Calculated properties

diindium pentatelluride (I4/m) | PBEsol (remark: doubtful) | ⟨ε_∞⟩: 16.25 | n_∞ (orientational average): 4.031
MgZnSi2O6 (R3) | PBE | ⟨ε_∞⟩: 3.589 | n_∞ (orientational average): 1.895 | birefringence (n_e − n_o): -0.016
InGaAlBN4 (Pm) | PBE | ⟨ε_∞⟩: 6.267
chalcopyrite CdSiAs2 (I-42d) | r2SCAN (remark: doubtful) | ⟨ε_∞⟩: 11.39 | n_∞ (orientational average): 3.375 [measured: electronic permittivity 11.6 (in the basal plane)]